First-principles data

Q: What does HSE06 with spin–orbit coupling give for mobile holes (h⁺) in MgHfPd₂Bi₂ [#122]?
A: The Seebeck coefficient at 600 K and a carrier concentration of 1e+18 cm⁻³ is 36 uV/K, the Seebeck coefficient at 600 K and a carrier concentration of 1e+19 cm⁻³ is 55 uV/K, the Seebeck coefficient at 600 K and a carrier concentration of 1e+20 cm⁻³ is 111 uV/K and the Seebeck coefficient at 600 K and a carrier concentration of 1e+21 cm⁻³ is 53 uV/K.

Q: What does DFT-r2SCAN give for Cs₂RbF₃ [#139]?
A: The cesium phonon band centre is 64 cm-1, the rubidium phonon band centre is 73 cm-1 and the fluorine phonon band centre is 156 cm-1.

Task: estimate the DFT-r2SCAN result for GaSb₃(PO₄)₆ [#146] (T/K = 300).
Answer: κ_L along a in a single 100 nm grain 1.8 W m⁻¹ K⁻¹, intragranular κ_lat along the b axis (grain size 100 nm) 1.8 W m⁻¹ K⁻¹ and κ_L along c in a single 100 nm grain 1.7 W m⁻¹ K⁻¹

Task: estimate the DFT-r2SCAN result for BaGa2As2O7 [R32].
Answer: position of the strongest infrared absorption band 637 cm-1, absolute infrared intensity of the most intense band 2170 km/mol, sum of infrared (IR) band intensities 6704 km/mol and maximum polar-mode LO frequency ω_LO 989 cm-1

Task: estimate the r2SCAN with spin–orbit coupling result for conduction-band electrons in C₄H₅LiO₂ [#15] (remark: The electrons are so heavy that they may hop rather than move in bands, which the calculation assumes).
Answer: Seebeck coefficient at 600 K and a carrier concentration of 1e+18 cm⁻³ -784 uV/K, Seebeck coefficient at 600 K and a carrier concentration of 1e+19 cm⁻³ -585 uV/K, Seebeck coefficient at 600 K and a carrier concentration of 1e+20 cm⁻³ -386 uV/K and Seebeck coefficient at 600 K and a carrier concentration of 1e+21 cm⁻³ -182 uV/K

Task: estimate the DFT-r2SCAN result for Sr2Zn3As2O2 [I4/mmm].
Answer: static k value 23

Q: What does DFT-r2SCAN give for AgP₂O₆ [#63] (remark: without LO-TO splitting)?
A: The highest phonon wavenumber at q = 0 (without LO–TO splitting) is 1206 cm-1.

Task: estimate the DFT-r2SCAN result for RhSn₂ [#64].
Answer: highest phonon frequency ω_max 205 cm-1, phonon band center 129 cm-1, Debye temperature Θ_D based on the mean phonon frequency ⟨ω⟩ 248 K, widest phononic band gap 0 cm-1, vibrational energy at 0 K 24.0 meV/atom and specific isochoric heat capacity c_v at T = 298 K 0.212 J/(g K)

Q: What does r2SCAN with spin–orbit coupling give for conduction-band electrons in Ca₃P₆O₆N₈ [#147]?
A: The Seebeck coefficient at 300 K and a carrier concentration of 1e+18 cm⁻³ is -486 uV/K, the Seebeck coefficient at 300 K and a carrier concentration of 1e+19 cm⁻³ is -292 uV/K, the Seebeck coefficient at 300 K and a carrier concentration of 1e+20 cm⁻³ is -128 uV/K and the Seebeck coefficient at 300 K and a carrier concentration of 1e+21 cm⁻³ is -69 uV/K.

Q: What does r2SCAN and r2SCAN+rVV10 give for Cu₄ZrTe₄ [#121] (remark: signs depend on the cell's orientation)?
A: The r63 is 2.89 pm/V and the r41 is 2.61 pm/V.

Q: What does DFT-r2SCAN give for cubic K2LiAlF6 [Fm-3m]?
A: The maximum polar-mode LO frequency ω_LO is 653 cm-1.

Task: estimate the r2SCAN with spin–orbit coupling result for beta′-As2Te3 [P21/m] (remark: The undoped crystal's own electrons and holes change the coefficient by 10 μV/K or more up to 10¹⁹ per cm³ at 600 K and up to 10²⁰ at 900 K, and the second set's often at heavier doping and lower temperature too. Those values, of which some even have their sign reversed, hang on the gap, and on giving electrons and holes the same relaxation time. r2SCAN usually makes a gap too narrow. In the DFT code and without spin-orbit coupling, HSE06 gives these bands a gap of 0.62 eV).
Answer: n_i(300 K) 3.5e+16 cm⁻³, n_i(600 K) 2.8e+18 cm⁻³ and n_i(900 K) 1.9e+19 cm⁻³

Q: What does r2SCAN with spin–orbit coupling give for mobile holes (h⁺) in BaLaCuTeSe₂ [#63] (remark: The undoped crystal's own electrons and holes change the coefficient by 10 μV/K or more up to 10¹⁸ per cm³ at 900 K, and the second set's often at heavier doping and lower temperature too. Those values hang on the gap, and on giving electrons and holes the same relaxation time. r2SCAN usually makes a gap too narrow. HSE06 gives these bands a gap of 1.56 eV)?
A: The Seebeck coefficient at 600 K and a carrier concentration of 1e+18 cm⁻³ is 596 uV/K, the Seebeck coefficient at 600 K and a carrier concentration of 1e+19 cm⁻³ is 399 uV/K, the Seebeck coefficient at 600 K and a carrier concentration of 1e+20 cm⁻³ is 214 uV/K and the Seebeck coefficient at 600 K and a carrier concentration of 1e+21 cm⁻³ is 78 uV/K.

Q: What does DFT-r2SCAN give for Hg3O2Cl2 [P21/c] (remark: without LO-TO splitting)?
A: The highest phonon wavenumber at q = 0 (without LO–TO splitting) is 531 cm-1.

Task: estimate the DFT-r2SCAN result for KZn₄Sb₃O₁₂ [#146].
Answer: root-mean-square displacement of K along one axis at 298 K 0.129 angstrom, root-mean-square displacement of Zn along one axis at 298 K 0.080 angstrom, root-mean-square displacement of Sb along one axis at 298 K 0.061 angstrom and root-mean-square displacement of O along one axis at 298 K 0.082 angstrom

Task: estimate the r2SCAN with spin–orbit coupling result for electrons in CuPS3 [P42/mnm] (remark: The undoped crystal's own electrons and holes change the coefficient by 10 μV/K or more up to 10¹⁸ per cm³ at 900 K, and the second set's often at heavier doping and lower temperature too. Those values hang on the gap, and on giving electrons and holes the same relaxation time. r2SCAN usually makes a gap too narrow. HSE06 gives these bands a gap of 2.23 eV).
Answer: Seebeck coefficient at 600 K and a carrier concentration of 1e+18 cm⁻³ -745 uV/K, Seebeck coefficient at 600 K and a carrier concentration of 1e+19 cm⁻³ -546 uV/K, Seebeck coefficient at 600 K and a carrier concentration of 1e+20 cm⁻³ -348 uV/K and Seebeck coefficient at 600 K and a carrier concentration of 1e+21 cm⁻³ -154 uV/K

Q: What does DFT-r2SCAN give for Ba2PbB6O12 [R-3c]?
A: The averaged Ba self-IFC is 89 N/m, the averaged Pb self-IFC is 105 N/m, the averaged B self-IFC is 649 N/m and the averaged O self-IFC is 382 N/m.

Task: estimate the DFT-HSE06 result for MgGaAlS₄ [#74].
Answer: optical permittivity ε_opt 5.79, refractive index (RI) 2.41, optical birefringence 0.033, below-bandgap Fresnel reflectance 0.170 and electronic part of the polarisability (α_el) 19.3 Å³ per formula unit

Task: estimate the DFT-r2SCAN result for scheelite DyVO₄.
Answer: root-mean-square displacement of Dy along one axis at 298 K 0.065 angstrom, root-mean-square displacement of V along one axis at 298 K 0.062 angstrom and root-mean-square displacement of O along one axis at 298 K 0.082 angstrom

Task: estimate the r2SCAN with spin–orbit coupling result for electrons in BaTi2O5 [Pnma].
Answer: Seebeck coefficient at 600 K and a carrier concentration of 1e+18 cm⁻³ -700 uV/K, Seebeck coefficient at 600 K and a carrier concentration of 1e+19 cm⁻³ -502 uV/K, Seebeck coefficient at 600 K and a carrier concentration of 1e+20 cm⁻³ -306 uV/K and Seebeck coefficient at 600 K and a carrier concentration of 1e+21 cm⁻³ -126 uV/K

Experimentally, YOF (orthorhombic) has a refractive index of 1.76 (at 589 nm).
Task: estimate the DFT-HSE06 result for YOF [#70].
Answer: optical permittivity ε_opt 2.93, refractive index (RI) 1.71, optical birefringence 0.042, below-bandgap Fresnel reflectance 0.069 and electronic part of the polarisability (α_el) 4.03 Å³ per formula unit

Q: What does DFT-r2SCAN give for YBiO₄ [#13]?
A: The computed smallest direct gap is 1.25 eV and the computed E_g^SOC is 1.21 eV.

Q: What does r2SCAN+rVV10 give for In2VTe4 [P-3m1] (at 300 K)?
A: The phononic part of the thermal conductivity for heat flow along the crystallographic a axis is 8.1 W m⁻¹ K⁻¹, the b-axis lattice thermal conductivity is 8.1 W m⁻¹ K⁻¹ and the c-axis lattice thermal conductivity is 1.1 W m⁻¹ K⁻¹.

Q: What does HSE06 with spin–orbit coupling give for holes in Bi3O4F [P2/c]?
A: The (PF/τ)_max (300 K) is 6.8 ×10¹⁰ W/(m K² s), the (PF/τ)_max (600 K) is 14 ×10¹⁰ W/(m K² s) and the (PF/τ)_max (900 K) is 18 ×10¹⁰ W/(m K² s).